We ran transition-state theory on r²SCAN+rVV10 on bis(acetylacetonato)dicarbonylruthenium adsorbed on a full inhibitor layer of bis(dimethylamino)dimethylsilane (bound by SiMe2(NMe2)2 + H* → SiC4H12N* + C2H7N; 2.1 per nm²) on amorphous SiO2 surface bearing 4.1 OH groups per nm² (1.45 nm² cell, gas at 10 Pa) (remark: not checked against measurements; one patch of a glass that a learned potential made; the slab has a lower form; with estimated vibrations) and found that its log10(θ) at adsorption-desorption equilibrium for the intact molecule, 250 °C, reactions ignored is -8.0.
We ran transition-state theory on r²SCAN+rVV10 on bis(ethylcyclopentadienyl)ruthenium adsorbed on a full inhibitor layer of isopropanol (bound by iPrOH → C3H7O* + ½ H2; 5.0 per nm²) on bare TiN(100) surface (1.78 nm² cell, gas at 10 Pa) (remark: not checked against measurements; its electronic state is in doubt; with estimated vibrations) and found that its log10(θ) at adsorption-desorption equilibrium for the intact molecule, 250 °C, reactions ignored is -9.7.
When H2 adsorbed on amorphous Al2O3 with 7.2 OH per nm², carrying the product of Ru(dmbd)(CO)3 → Ru(dmbd)(CO)2* + CO (1.11 nm² cell, gas at 10 Pa) is calculated with transition-state theory on rev-vdW-DF2//r²SCAN+rVV10 (remark: not checked against measurements; one patch of a glass that a learned potential made; the slab has a lower form), the log10(θ) at adsorption-desorption equilibrium for the intact molecule, 250 °C, reactions ignored is -7.2.
We ran transition-state theory on optB88-vdW//r²SCAN+rVV10 on bis(ethylcyclopentadienyl)ruthenium adsorbed on a full inhibitor layer of butanal (bound by butanal → C4H8O*; 0.9 per nm²) on amorphous Si3N4 with surface densities of 4.3 NH2 and 4.3 NH per nm² (1.16 nm² cell, gas at 10 Pa) (remark: not checked against measurements; one patch of a glass that a learned potential made; the slab has a lower form; with estimated vibrations) and found that its log10(θ) at adsorption-desorption equilibrium for the intact molecule, 250 °C, reactions ignored is -2.8.
We ran transition-state theory on optB88-vdW//r²SCAN+rVV10 on tetrakis(dimethylamido)hafnium adsorbed on a full inhibitor layer of butanethiol (bound by BuSH → C4H9S* + ½ H2; 6.1 per nm²), less one molecule per cell, on clean Cu(111) surface (1.48 nm² cell, gas at 10 Pa) (remark: not checked against measurements; with estimated vibrations) and found that its log10(θ) at adsorption-desorption equilibrium for the intact molecule, 250 °C, reactions ignored is -7.1.
We ran transition-state theory on optB88-vdW//r²SCAN+rVV10 on (cyclopentadienyl)tris(dimethylamido)hafnium adsorbed on a full inhibitor layer of ethanethiol (bound by EtSH → C2H5S* + ½ H2; 6.3 per nm²), less one molecule per cell, on clean Ru(0001) surface (1.57 nm² cell, gas at 10 Pa) (remark: not checked against measurements; with estimated vibrations) and found that its log10(θ) at adsorption-desorption equilibrium for the intact molecule, 250 °C, reactions ignored is -8.0.
We ran transition-state theory on optB88-vdW//r²SCAN+rVV10 on H2O adsorbed on a full inhibitor layer of butanal (bound by butanal → C4H7O* + ½ H2; 5.9 per nm²) on clean Mo(110) surface (1.54 nm² cell, gas at 10 Pa) (remark: r2SCAN+rVV10 missed its lab check on layers' densities and losses; the reference surface relaxed to a lower form) and found that its log10(θ) at adsorption-desorption equilibrium for the intact molecule, 250 °C, reactions ignored is -9.9.
We ran transition-state theory on r²SCAN+rVV10 on H2 adsorbed on a full inhibitor layer of (dimethylamino)trimethylsilane (bound by SiMe3(NMe2) + H* → SiC3H9* + C2H7N; 2.5 per nm²) on amorphous HfO2 surface bearing 6.7 OH groups per nm² (1.19 nm² cell, gas at 10 Pa) (remark: this method missed its lab check on layers' densities and losses; one patch of a glass that a learned potential made) and found that its log10(θ) at adsorption-desorption equilibrium for the intact molecule, 250 °C, reactions ignored is -7.8.
We ran transition-state theory on optB88-vdW//r²SCAN+rVV10 on tetrakis(dimethylamido)hafnium adsorbed on a full inhibitor layer of aniline (bound by aniline + OH* → C6H6N* + H2O; 4.2 per nm²) on Cu native-oxide surrogate, Cu2O(100) with 5.6 bridging OH per square nanometer (1.43 nm² cell, gas at 10 Pa) (remark: not checked against measurements; with estimated vibrations) and found that its log10(θ) at adsorption-desorption equilibrium for the intact molecule, 250 °C, reactions ignored is -7.2.
When Mo(CO)6 adsorbed on a full inhibitor layer of (dimethylamino)trimethylsilane (bound by SiMe3(NMe2) → SiC5H14N* + ½ H2; 2.0 per nm²), less one molecule per cell, on bare W(110) (1.48 nm² cell, gas at 10 Pa) is calculated with transition-state theory on r²SCAN+rVV10 (remark: not checked against measurements; with estimated vibrations), the log10(θ) at adsorption-desorption equilibrium for the intact molecule, 250 °C, reactions ignored is -8.4.
We ran transition-state theory on HSE06-D3(BJ)//r²SCAN+rVV10 on bis(ethylcyclopentadienyl)ruthenium adsorbed on a full inhibitor layer of aniline (bound by aniline + OH* → C6H6N* + H2O; 2.3 per nm²), less one molecule per cell, on monoclinic ZrO2(-111), hydroxylated (4.5 bridging OH per nm²) (1.33 nm² cell, gas at 10 Pa) (remark: not checked against measurements; with estimated vibrations) and found that its log10(θ) at adsorption-desorption equilibrium for the intact molecule, 250 °C, reactions ignored is -1.3.